Q: What does DFT-r2SCAN give for an O atom (bonded to 3 Ga; 3.51 Å from the defect) at an O vacancy holding one H (charge +1; as H on metal; the missing O was bonded to 1 In and 2 Ga; nearest metals Ga at 1.7 Å, In at 2.2 Å, Ga at 2.4 Å, In at 3.2 Å and Ga at 3.6 Å) in amorphous ternary oxide containing indium and gallium in a mole ratio of 1 to 2 (remark: not checked against measurements; a learned potential made the glass; without the cell's charged background, about 0.2 eV higher per unit of positive charge; with the core hole its sign may differ)?
A: The O 1s BE shift (initial state only) vs. mean O BE of the defect-free film is 0.22 eV and the ΔEB(O 1s, initial state) with respect to the same site in the defect-free cell is 0.02 eV.

Task: estimate the HSE06 ΔSCF on r²SCAN+rVV10 geometries result for an O atom (in Cl2OS; bonded to S, and to Si of the surface) of reacted SOCl2 (turned into CH3Cl2OS (with CH3 from the slab, on Si)) on α-cristobalite SiO₂(101) with OSiMe3 and OH coverages of 2.4 and 2.4 nm⁻² (adsorbed at an areal density of 0.61/nm²) (remark: not checked against measurements; one of several forms of this termination; other products may be lower).
Answer: O 1s core-level shift (CLS) from the line of O bound to S in gas-phase SOCl₂ -2.53 eV

Q: What does DFT-r2SCAN give for an O atom (bonded to 3 Ga; 2.84 Å from the defect) at an O vacancy holding one H (charge -1; as H on metal; the missing O was bonded to 2 Ga and 1 Zn; nearest metals Ga at 1.4 Å, Zn at 1.8 Å, Ga at 2.2 Å, Ga at 3.1 Å and Ga at 3.2 Å) in amorphous ternary oxide containing gallium and zinc in a mole ratio of 2 to 1 (remark: such values missed their lab check; a learned potential made the glass; metals trap two of the electrons)?
A: The ¹⁷O quadrupolar coupling constant C_Q is 6.26 MHz and the EFG tensor asymmetry is 0.35.

Task: estimate the DFT-r2SCAN result for an O atom (bonded to 2 Ga and 2 Zn; 3.61 Å from the defect) at an O vacancy holding two H (charge +2; as one H on metal and a hydroxyl; the missing O was bonded to 1 Ga and 3 Zn; nearest metals Ga at 1.7 Å, Zn at 2.3 Å, Zn at 2.8 Å, Zn at 3.0 Å and Zn at 3.4 Å) in amorphous Ga-Zn oxide (Ga:Zn = 1:2) (remark: not checked against measurements; a learned potential made the glass; without the cell's charged background, about 0.2 eV higher per unit of positive charge; with the core hole its sign may differ).
Answer: O 1s BE shift (initial state only) vs. mean O BE of the defect-free film 0.59 eV and ΔEB(O 1s, initial state) with respect to the same site in the defect-free cell 0.04 eV

Q: What does r²SCAN ΔSCF on r²SCAN+rVV10 geometries give for a C atom (bonded to 3 H and C; one of 2 alike) of intact adsorbed AlMe2(OiPr) on (0001)-oriented β-Si₃N₄ with 6.0 F per nm² and 6.0 NH per nm² (adsorbed at an areal density of 0.67/nm²) (remark: not checked against measurements; at best metastable, as a reacted form is lower)?
A: The chemical shift of the C 1s binding energy against C with 3 H and one C as neighbours in the free AlMe2(OiPr) molecule is -0.79 eV, the initial-state part of the C 1s shift (relative to C bonded to 3 H and C in gaseous AlMe2(OiPr)) is -0.03 eV and the core-hole screening contribution to the C 1s shift relative to C bonded to 3 H and C in gaseous dimethylaluminium isopropoxide is -0.76 eV.

Q: What does DFT-r2SCAN give for N at the Σ5 (001) twist boundary in face-centred cubic Rh (one impurity atom per 0.72 nm²) (remark: not checked against measurements)?
A: The ΔE_seg,FS of an interstitial solute from bulk Rh, no solute repositioning after cleavage (negative if bound) is -1.74 eV.

Task: estimate the LAK with a full core hole on r²SCAN geometries result for an O atom (neighbours Ga at 1.83 Å (which has 4 O), Ga at 1.87 Å (4 O), Ga at 1.89 Å (4 O)) in amorphous ternary oxide containing indium and gallium in a mole ratio of 1 to 5 (pristine, quenched model 4, 1 eV broadening, energies calibrated against the measured ZnO peak) (remark: not checked against measurements; a learned potential made the glass).
Answer: O K-edge absorption cross section at the 1st of 4 peaks 1.53 Mb, X-ray absorption cross-section σ at the 2nd of 4 O K-edge peaks 0.68 Mb, peak absorption cross section σ_peak at the oxygen K edge (3rd peak out of 4) 0.42 Mb and O K-edge XAS peak cross-section (peak 4 of 4) 0.42 Mb

Task: estimate the r²SCAN+rVV10 result for the band of the antisymmetric Ti-Cl stretch of Cl bonded to Ru and Ti (one mode per cell) at the reacting site after the step TiCl3* → TiCl2* + Cl* (earlier: TiCl4 dissociates at its bond to Cl) on clean Ru(0001) surface (1.0 nm² per periodic cell) (remark: such values missed their lab check in r2SCAN+rVV10; the product may have lower forms).
Answer: harmonic vibrational wavenumber ν̃ 384 1/cm

Task: estimate the DFT-r2SCAN result for vanadium-doped SiGe (F-43m) with a dopant concentration of 7.3×10²⁰ atoms/cm³ (3.12% of the silicon replaced) (long-range-ordered alloy, regularly spaced neutral dopants, constrained to the pristine r2SCAN cell, no SO coupling) (remark: not checked against measurements).
Answer: dopant-induced VB edge shift (host-core reference) -0.070 eV, remaining spectral weight at the top of the valence band 87 %, V-projected weight of the valence-band edge 11 %, valence band edge spin splitting (minority minus majority) 0.136 eV, host-core-aligned shift of the conduction band minimum (CBM) with doping 0.048 eV and remaining spectral weight at the bottom of the conduction band 82 %

Task: estimate the PBE0-D3(BJ)/SMD//B3LYP-D4 result for aqueous-phase acidic hydrolysis of the silicon–nitrogen bond by H₃O⁺ in silicon nitride modeled as the Si(NH₂)₃-NH₂ cluster (etchant at 1 mol/L, no additional explicit waters, associative path) (remark: this method missed its lab check; with so few waters the barrier may be far off; ωB97M-V's Si-N barriers are far below those from measured etch rates).
Answer: effective activation Gibbs energy at 25 °C (maximum rise above the lowest preceding minimum, reactants included) 59.3 kJ mol⁻¹ and log10 of the per-bond transition state theory rate in s⁻¹ at 25 °C in 1 M etchant 2.4

Q: What does r²SCAN+rVV10 give for a perovskite BaTiO₃ supercell of 8 formula units with 1 Ti replaced by Ga and 1 H added interstitially (lowest-energy configuration found, zero stress, space group P1, pseudocubic axes with a ≤ b ≤ c) (remark: not checked against measurements)?
A: The unit-cell edge length a is 3.962 angstrom, the unit-cell edge length b is 4.029 angstrom, the unit-cell edge length c is 4.045 angstrom, the V/f.u. is 64.58 Å³, the average bond angle at anions shared by neighboring octahedra is 173.4 degrees and the largest departure of a unit-cell angle from 90° is 0.3 degrees.

Q: What does DFT (LDA) give for wurtzite GaN with Ca on 16.7% of the cation sites and Zr on 16.7% of the cation sites ((0001) film at +2% biaxial strain, one quasi-random Ga32Ca8Zr8N48 cell) (remark: not checked against measurements)?
A: The electromechanical coupling factor kt² is 15.3 %.

Task: estimate the DFT-r2SCAN result for titanium diboride (TiB₂) (P6/mmm, hexagonal) (structure type AlB₂, shear plane (10-10), shear direction [-12-10], other σij = 0).
Answer: ΔV/V0 at shear strain γ = 21% 3.2 %, ΔV/V0 at shear strain γ = 24.5% 4.4 %, ΔV/V0 at shear strain γ = 28% 5.9 %, ΔV/V0 at shear strain γ = 29.8% 7.0 %, ΔV/V0 at shear strain γ = 30.6% 7.6 % and ΔV/V0 at shear strain γ = 31.5% 8.4 %

Task: estimate the HISS result for P on Si's site next to a vacancy of Si in zinc-blende SiGe (F-43m) (an ordered alloy, net spin 1 μB at charge 0 and 2 μB at charge -1) (remark: the spin is unsure; the same atoms are lower as another defect; such values missed their lab check).
Answer: Eem^vert (e⁻ capture, initial q = 0) 0.45 eV, vertical photoionization energy for electron emission from charge state -1 0.81 eV, vertical emission energy for recombination of a valence band hole with the defect in charge state -1 0.54 eV and vertical photoionisation energy for hole release from charge state 0 0.90 eV

Task: estimate the PBEsol on HSE06 geometries result for Ga on Ge's site next to N on Ge's site in diamond-cubic Ge (Fd-3m) (at the measured lattice, charge -1, spin 1/2, about C3v symmetry, nucleus: Ge with 4 Ge at 2.45 to 2.48 Å, 4.21 Å from the atom with the most spin, mean of 6 alike) (remark: the cell is far too small for this state; sensitive to the k-mesh).
Answer: net spin within the atom's Voronoi cell 0.014 electrons

Q: What does DFT-HSE06 give for rhodium at the aluminum position (Rh_Al) in AlAs₄In₃ (P-43m, cubic) (alloy with an ordered atomic arrangement) (remark: a charge may not be stable)?
A: The maximum stable charge state is 2 e.

Task: estimate the DFT-r2SCAN result for a freestanding (0001) thin film (t = 1.39 nm) of titanium (Ti) (P6₃/mmc, hexagonal) (6-layer slab at 300 K, current in the [11-20] direction) (remark: not checked against measurements; magnetic here, unlike the bulk, perhaps spuriously; functionals differ widely on its moments).
Answer: ballistic conductance per unit width at E − EF = -0.2 eV 8.01 G₀/nm, ballistic conductance per unit width at E − EF = -0.1 eV 8.92 G₀/nm, ballistic conductance per unit width at E − EF = +0.1 eV 11.8 G₀/nm and ballistic conductance per unit width at E − EF = +0.2 eV 16.0 G₀/nm

Q: What does G0W0@ωB97X-D3(BJ)//ωB97X-D3(BJ) give for gaseous CoOCl2 (name: dichlorooxocobalt) (remark: not checked against measurements)?
A: The electron binding energy of occupied level 7, numbered downward from the highest with degenerate levels taken together is 12.3 eV, the electron binding energy of occupied level 8, numbered downward from the highest with degenerate levels taken together is 12.5 eV, the electron binding energy of occupied level 9, numbered downward from the highest with degenerate levels taken together is 12.7 eV, the electron binding energy of occupied level 10, numbered downward from the highest with degenerate levels taken together is 13.2 eV, the electron binding energy of occupied level 11, numbered downward from the highest with degenerate levels taken together is 13.3 eV and the electron binding energy of occupied level 12, numbered downward from the highest with degenerate levels taken together is 13.5 eV.

Task: estimate the DFT-r2SCAN result for lithium at the yttrium position (Li_Y) in rhombohedral yttrium oxyfluoride (remark: this charge state isn't settled).
Answer: nearest-neighbor Li-F distance (charge state +3) 1.92 angstrom, Li dopant offset from the lattice site at q = +3 1.10 angstrom, nearest-neighbor Li-F distance (charge state +2) 1.97 angstrom, Li dopant offset from the lattice site at q = +2 0.96 angstrom, nearest-neighbor Li-F distance (charge state +1) 1.99 angstrom and Li dopant offset from the lattice site at q = +1 0.76 angstrom

Q: What does rev-vdW-DF2 give for the reaction Mo((CH3)3CN)2(N(CH3)2)2* → Mo((CH3)3CN)(N(CH3)2)2* + (CH3)3CN* on Si-terminated tetragonal MoSi2(112) precovered with 4.8 Cl per nm² (slab cell with a surface area of 1.65 nm²) (remark: this method missed its lab check on clean surfaces' barriers; the surface itself rearranges; the layer rearranges into a higher form than its reference, and a lower one may exist; the clean surface was searched harder than the layer; only an estimate, as no saddle converged; it binds differently on the clean surface; the clean surface's value is doubtful)?
A: The change in apparent activation energy relative to the clean surface, both measured from the gas phase is 2.15 eV.

Q: What does LAK on r²SCAN geometries give for an O atom (bonded to 4 Zn; 2.60 Å from the defect) at interstitial H (charge -1; as a hydroxyl; nearest metals Zn at 2.4 Å, Zn at 2.4 Å, Zn at 2.5 Å, Zn at 2.6 Å and Zn at 2.6 Å) in amorphous ternary oxide containing indium and zinc in a mole ratio of 1 to 5 (remark: such values missed their lab check; a learned potential made the glass; it may ionize in a larger cell; metals trap two of the electrons, and in HSE06 such forms are almost never as stable as charge +1; includes a lasting rearrangement of the glass)?
A: The ¹⁷O quadrupolar coupling constant C_Q is 2.44 MHz.

Task: estimate the r²SCAN+rVV10 result for the reaction Si-CH3 + CH3OH → Si-OCH3 + CH4 of one molecule with one Si-CH3 bond in amorphous carbon-doped silicon oxide (SiCOH) with a methyl/Si molar ratio of unity (represented by Si₂₂C₂₂O₃₃H₆₆) (lowest obtained in a survey of bonds of the same type) (remark: this method missed its lab check on reaction energies; the glass is a bond-switching model).
Answer: E_products − E_reactants (free molecule and empty glass as reactants, byproduct removed to the gas phase) -1.40 eV

Q: What does r²SCAN+rVV10 give for (001)-oriented polar orthorhombic Hf₀.₅Zr₀.₅O₂ (space group Pca2_1) between short-circuited titanium-terminated TiN(111) electrodes (8 cation planes thick, ordered alloy, rock-salt TiN strained to fit the film, abrupt single-domain model, polarization counted from cubic fluorite, polarized from bottom to top, with one added H atom between cation planes 1 and 2 from the bottom, one per 79 Å², neutral cell, planes counted from the interface that the polarization points away from) (remark: not checked against measurements; the defect may be spread over several sites; the film became distorted at an interface)?
A: The layer-averaged cation Bader charge (cation layer 7) is 2.54 e and the layer-averaged cation Bader charge (cation layer 8) is 1.96 e.

Task: estimate the rev-vdW-DF2 result for the reaction Hf(N(CH3)2)2Cp(NH)* → Hf(N(CH3)2)Cp(NH)* + N(CH3)2* on Hf/N-terminated HfN(100) (remark: this method puts whole depositions too far uphill).
Answer: ΔE of reaction with adsorbates at infinite separation -0.16 eV